NiIr$_2$Ge$_4$, (001) surface slab, film thickness ~11 Å, plane indexed on the ordered lattice
functional: DFT (r2SCAN)
calculated band gap: 0.00 eV

rhombohedral Ga$_4$Ni$_2$CoCa (R-3m, no. 166)
functional: HSE12s
calculated band gap: 0.00 eV

SrYAgSe3 (P21/m)
functional: HSEsol
calculated band gap: 1.59 eV

monoclinic Mo$_2$WS$_5$Te (Cm, no. 8), 2D form, 1-layer
functional: HSE12s
calculated band gap: 1.94 eV

monoclinic NiCuSrF$_6$ (C2, no. 5)
functional: DFT (r2SCAN)
calculated band gap: 1.17 eV

tetragonal ZrSc$_2$YSb$_2$ (I4mm, no. 107), (100) surface, film 6.2 angstroms in thickness
functional: hybrid DFT (HSE06)
calculated band gap: 0.00 eV

Zn$_2$AuTi, (110) surface slab, approximately 9 Å thick
functional: DFT (PBEsol)
calculated band gap: 0.00 eV

rhombohedral MgBaS$_2$O$_8$ (R-3, no. 148)
functional: hybrid DFT (HSE06)
calculated band gap: 8.17 eV

hexagonal GaPd$_2$Sr (P6$_3$/mmc, no. 194)
functional: r2SCAN+SOC
calculated band gap: 0.00 eV

monoclinic Ga$_3$InN$_3$As (Cm, no. 8), (010) surface, film 5.2 angstroms in thickness
functional: hybrid DFT (HSE06)
calculated band gap: 1.34 eV

HfO$_2$, (110) surface slab, approximately 11 Å thick
functional: HSE12+SOC
calculated band gap: 5.64 eV

hexagonal Al$_3$ZnSc$_2$ (P6$_3$/mmc, no. 194), (10-10) surface, film 4.6 angstroms in thickness
functional: hybrid DFT (HSE06)
calculated band gap: 0.00 eV

rhombohedral IrNi$_3$Zr$_2$ (R-3m, no. 166)
functional: r2SCAN+rVV10
calculated band gap: 0.00 eV

tetragonal Cs$_2$GeI$_4$ (I4/mmm, no. 139), (100) surface, film 11.6 angstroms in thickness
functional: hybrid DFT (HSE06)
calculated band gap: 1.65 eV

monoclinic TaNa$_2$CsSeS$_3$ (Cm, no. 8)
functional: B1WC
calculated band gap: 3.37 eV

tetragonal Cs$_2$GeF$_2$Br$_4$ (I4/mmm, no. 139)
functional: DFT (PBEsol)
calculated band gap: 1.88 eV